Calculated properties

We ran transition-state theory with Eckart tunneling on PBE0-D3(BJ)//ωB97X-D3(BJ) on the protolytic ligand exchange Al(N(CH3)2)3 + PH3 → Al(N(CH3)2)2(PH2) + HN(CH3)2 in the gas phase (remark: the same calculation in ωB97M-V missed its lab check on rates) and found that its log₁₀ of the rate coefficient in cm³ molecule⁻¹ s⁻¹ at 100 °C in the high-pressure limit is -19.0, its log₁₀ of the rate coefficient in cm³ molecule⁻¹ s⁻¹ at 200 °C in the high-pressure limit is -17.8, its log₁₀ of the rate coefficient in cm³ molecule⁻¹ s⁻¹ at 300 °C in the high-pressure limit is -16.9 and its log₁₀ of the rate coefficient in cm³ molecule⁻¹ s⁻¹ at 400 °C in the high-pressure limit is -16.3.
When the oxidative addition reaction MoCl4 + H2S → MoH(SH)Cl4 in the gas phase is calculated with transition-state theory with Eckart tunneling on ωB97M-V//ωB97X-D3(BJ) (remark: this method missed its lab check on rates; needs a change of spin, so may be far slower; another path, which needs no crossing of spins, may set the rate; may be far slower at low pressure), the common logarithm of the limiting high-pressure second-order rate constant in cm³/(molecule·s) at 100 °C via the singlet pathway is -33.5, the common logarithm of the limiting high-pressure second-order rate constant in cm³/(molecule·s) at 200 °C via the singlet pathway is -29.3, the common logarithm of the limiting high-pressure second-order rate constant in cm³/(molecule·s) at 300 °C via the singlet pathway is -26.6 and the common logarithm of the limiting high-pressure second-order rate constant in cm³/(molecule·s) at 400 °C via the singlet pathway is -24.6.
We ran transition-state theory with Eckart tunneling on PBE0-D3(BJ)//ωB97X-D3(BJ) on Nb(CH3O)5 + N2H4 → Nb(NH2NH)(CH3O)4 + CH3OH (gas-phase protonolysis) (remark: the same calculation in ωB97M-V missed its lab check on rates) and found that its log₁₀ of the rate coefficient in cm³ molecule⁻¹ s⁻¹ at 100 °C in the high-pressure limit is -17.0, its log₁₀ of the rate coefficient in cm³ molecule⁻¹ s⁻¹ at 200 °C in the high-pressure limit is -16.6, its log₁₀ of the rate coefficient in cm³ molecule⁻¹ s⁻¹ at 300 °C in the high-pressure limit is -16.3 and its log₁₀ of the rate coefficient in cm³ molecule⁻¹ s⁻¹ at 400 °C in the high-pressure limit is -16.0.
When the gas-phase abstraction Rh(EtCp)(chd) + CH3 → Rh(cyclo[C(CHCH3)CHCHCHCH])(chd) + CH4 (chd: 1,3-cyclohexadiene) is calculated with transition-state theory with Eckart tunneling on r²SCAN-D4//ωB97X-D3(BJ) (remark: not checked against measurements), the log₁₀ of the rate coefficient in cm³ molecule⁻¹ s⁻¹ at 100 °C in the high-pressure limit is -15.3, the log₁₀ of the rate coefficient in cm³ molecule⁻¹ s⁻¹ at 200 °C in the high-pressure limit is -14.9, the log₁₀ of the rate coefficient in cm³ molecule⁻¹ s⁻¹ at 300 °C in the high-pressure limit is -14.6 and the log₁₀ of the rate coefficient in cm³ molecule⁻¹ s⁻¹ at 400 °C in the high-pressure limit is -14.3.
We ran transition-state theory with Eckart tunneling on PW6B95-D3(BJ)//ωB97X-D3(BJ) on gas-phase abstraction from Al(C2H5)3 by NH2 to form Al(C2H4)(C2H5)2 and NH3 (remark: in ωB97M-V at 300 °C it's limited by collisions, so only an upper bound; overstated, as the saddle lies below the reactants) and found that its log₁₀ of the rate coefficient in cm³ molecule⁻¹ s⁻¹ at 100 °C in the high-pressure limit is -9.2, its log₁₀ of the rate coefficient in cm³ molecule⁻¹ s⁻¹ at 200 °C in the high-pressure limit is -9.2, its log₁₀ of the rate coefficient in cm³ molecule⁻¹ s⁻¹ at 300 °C in the high-pressure limit is -9.1 and its log₁₀ of the rate coefficient in cm³ molecule⁻¹ s⁻¹ at 400 °C in the high-pressure limit is -9.1.
When the oxidative addition reaction CoCl2 + CH3CH2I → Co(C2H5)Cl2I in the gas phase is calculated with transition-state theory with Eckart tunneling on ωB97M-V//ωB97X-D3(BJ) (remark: this method missed its lab check on rates; needs a change of spin, so may be far slower; may be far slower at low pressure; backside and radical paths weren't searched), the log₁₀(k_∞/cm³ molecule⁻¹ s⁻¹) at 100 °C for the quartet pathway is -27.5, the log₁₀(k_∞/cm³ molecule⁻¹ s⁻¹) at 200 °C for the quartet pathway is -24.6, the log₁₀(k_∞/cm³ molecule⁻¹ s⁻¹) at 300 °C for the quartet pathway is -22.6 and the log₁₀(k_∞/cm³ molecule⁻¹ s⁻¹) at 400 °C for the quartet pathway is -21.2.
When the vapor-phase conversion of Pt(CH3)2(CO)2 and N2O to PtO(CH3)2(CO)2 and N2 via oxygen transfer is calculated with transition-state theory with Eckart tunneling on CCSD(T)//ωB97X-D3(BJ) (remark: the same calculation in ωB97M-V missed its lab check on rates; a far lower saddle may exist; its basis overbinds saddles with such heavy atoms, so the barrier is probably too low), the log₁₀ of the rate coefficient in cm³ molecule⁻¹ s⁻¹ at 100 °C in the high-pressure limit is -41.1, the log₁₀ of the rate coefficient in cm³ molecule⁻¹ s⁻¹ at 200 °C in the high-pressure limit is -35.1, the log₁₀ of the rate coefficient in cm³ molecule⁻¹ s⁻¹ at 300 °C in the high-pressure limit is -31.1 and the log₁₀ of the rate coefficient in cm³ molecule⁻¹ s⁻¹ at 400 °C in the high-pressure limit is -28.3.
When the gas-phase oxidative addition Pt(CH3)2(CO) + HBr → PtH(CH3)2Br(CO) is calculated with transition-state theory with Eckart tunneling on r²SCAN-D4//ωB97X-D3(BJ) (remark: the same calculation in ωB97M-V missed its lab check on rates; part of the path wasn't followed, so the barrier may be higher; overstated, as the saddle lies below the reactants; may be far slower at low pressure), the log₁₀ of the rate coefficient in cm³ molecule⁻¹ s⁻¹ at 100 °C in the high-pressure limit is -9.6, the log₁₀ of the rate coefficient in cm³ molecule⁻¹ s⁻¹ at 200 °C in the high-pressure limit is -9.5, the log₁₀ of the rate coefficient in cm³ molecule⁻¹ s⁻¹ at 300 °C in the high-pressure limit is -9.7 and the log₁₀ of the rate coefficient in cm³ molecule⁻¹ s⁻¹ at 400 °C in the high-pressure limit is -9.9.
When Al(C2H5)2Cl + HCl → Al(C2H5)Cl2 + C2H6 (gas-phase protonolysis) is calculated with transition-state theory with Eckart tunneling on CCSD(T)//ωB97X-D3(BJ) (remark: the same calculation in ωB97M-V missed its lab check on rates), the log₁₀ of the rate coefficient in cm³ molecule⁻¹ s⁻¹ at 100 °C in the high-pressure limit is -14.6, the log₁₀ of the rate coefficient in cm³ molecule⁻¹ s⁻¹ at 200 °C in the high-pressure limit is -14.3, the log₁₀ of the rate coefficient in cm³ molecule⁻¹ s⁻¹ at 300 °C in the high-pressure limit is -14.1 and the log₁₀ of the rate coefficient in cm³ molecule⁻¹ s⁻¹ at 400 °C in the high-pressure limit is -13.9.
We ran transition-state theory with Eckart tunneling on ωB97M-V//ωB97X-D3(BJ) on the gas-phase oxidative addition NbCp(CO)3 + CH3OH → NbH(CH3O)Cp(CO)3 (remark: this method missed its lab check on rates; may be far slower at low pressure) and found that its log₁₀ of the rate coefficient in cm³ molecule⁻¹ s⁻¹ at 100 °C in the high-pressure limit is -20.4, its log₁₀ of the rate coefficient in cm³ molecule⁻¹ s⁻¹ at 200 °C in the high-pressure limit is -19.3, its log₁₀ of the rate coefficient in cm³ molecule⁻¹ s⁻¹ at 300 °C in the high-pressure limit is -18.4 and its log₁₀ of the rate coefficient in cm³ molecule⁻¹ s⁻¹ at 400 °C in the high-pressure limit is -17.8.
When Pt(NH2)2F4 + NH3 → Pt(NH2)3F3 + HF (gas-phase protonolysis) is calculated with transition-state theory with Eckart tunneling on r²SCAN-D4//ωB97X-D3(BJ) (remark: the same calculation in ωB97M-V missed its lab check on rates; spin-contaminated; a species has a lower, rearranged form; part of the path wasn't followed, so the barrier may be higher), the log₁₀ of the rate coefficient in cm³ molecule⁻¹ s⁻¹ at 100 °C in the high-pressure limit is -21.3, the log₁₀ of the rate coefficient in cm³ molecule⁻¹ s⁻¹ at 200 °C in the high-pressure limit is -19.9, the log₁₀ of the rate coefficient in cm³ molecule⁻¹ s⁻¹ at 300 °C in the high-pressure limit is -19.0 and the log₁₀ of the rate coefficient in cm³ molecule⁻¹ s⁻¹ at 400 °C in the high-pressure limit is -18.3.
We ran transition-state theory with Eckart tunneling on PW6B95-D3(BJ)//ωB97X-D3(BJ) on the gas-phase abstraction SiH(N(CH3)2)3 + O → SiH(N(CH2)(CH3))(N(CH3)2)2 + OH (remark: overstated, as the saddle lies below the reactants) and found that its log₁₀ of the rate coefficient in cm³ molecule⁻¹ s⁻¹ at 100 °C in the high-pressure limit is -9.5, its log₁₀ of the rate coefficient in cm³ molecule⁻¹ s⁻¹ at 200 °C in the high-pressure limit is -9.8, its log₁₀ of the rate coefficient in cm³ molecule⁻¹ s⁻¹ at 300 °C in the high-pressure limit is -10.1 and its log₁₀ of the rate coefficient in cm³ molecule⁻¹ s⁻¹ at 400 °C in the high-pressure limit is -10.2.
When Pt(NH2)3F3 + NH3 → Pt(NH2)4F2 + HF (gas-phase protonolysis) is calculated with transition-state theory with Eckart tunneling on PW6B95-D3(BJ)//ωB97X-D3(BJ) (remark: the same calculation in ωB97M-V missed its lab check on rates; spin-contaminated; part of the path wasn't followed, so the barrier may be higher), the log₁₀ of the rate coefficient in cm³ molecule⁻¹ s⁻¹ at 100 °C in the high-pressure limit is -23.5, the log₁₀ of the rate coefficient in cm³ molecule⁻¹ s⁻¹ at 200 °C in the high-pressure limit is -21.7, the log₁₀ of the rate coefficient in cm³ molecule⁻¹ s⁻¹ at 300 °C in the high-pressure limit is -20.4 and the log₁₀ of the rate coefficient in cm³ molecule⁻¹ s⁻¹ at 400 °C in the high-pressure limit is -19.6.
When W(CH3)5(NH2) + NH3 → W(CH3)4(NH2)2 + CH4 (gas-phase protonolysis) is calculated with transition-state theory with Eckart tunneling on ωB97M-V//ωB97X-D3(BJ) (remark: this method missed its lab check on rates), the log₁₀ of the rate coefficient in cm³ molecule⁻¹ s⁻¹ at 100 °C in the high-pressure limit is -22.9, the log₁₀ of the rate coefficient in cm³ molecule⁻¹ s⁻¹ at 200 °C in the high-pressure limit is -21.4, the log₁₀ of the rate coefficient in cm³ molecule⁻¹ s⁻¹ at 300 °C in the high-pressure limit is -20.3 and the log₁₀ of the rate coefficient in cm³ molecule⁻¹ s⁻¹ at 400 °C in the high-pressure limit is -19.4.
When the gas-phase conversion of Ti(CH3CH(CH3)O)4 to Ti(CH3CH(CH3)O)3(SiH3) by Si2H6 with elimination of SiH3OCH(CH3)2 is calculated with transition-state theory with Eckart tunneling on PBE0-D3(BJ)//ωB97X-D3(BJ) (remark: not checked against measurements), the log₁₀ of the rate coefficient in cm³ molecule⁻¹ s⁻¹ at 100 °C in the high-pressure limit is -29.3, the log₁₀ of the rate coefficient in cm³ molecule⁻¹ s⁻¹ at 200 °C in the high-pressure limit is -26.5, the log₁₀ of the rate coefficient in cm³ molecule⁻¹ s⁻¹ at 300 °C in the high-pressure limit is -24.6 and the log₁₀ of the rate coefficient in cm³ molecule⁻¹ s⁻¹ at 400 °C in the high-pressure limit is -23.3.
When the oxidative addition reaction MoI4 + CH3OH → MoH(CH3O)I4 in the gas phase is calculated with transition-state theory with Eckart tunneling on ωB97M-V//ωB97X-D3(BJ) (remark: this method missed its lab check on rates; spin-contaminated; needs a change of spin, so may be far slower; may be far slower at low pressure; a path in another spin may be far faster), the common logarithm of the limiting high-pressure second-order rate constant in cm³/(molecule·s) at 100 °C via the singlet pathway is -42.4, the common logarithm of the limiting high-pressure second-order rate constant in cm³/(molecule·s) at 200 °C via the singlet pathway is -36.3, the common logarithm of the limiting high-pressure second-order rate constant in cm³/(molecule·s) at 300 °C via the singlet pathway is -32.3 and the common logarithm of the limiting high-pressure second-order rate constant in cm³/(molecule·s) at 400 °C via the singlet pathway is -29.4.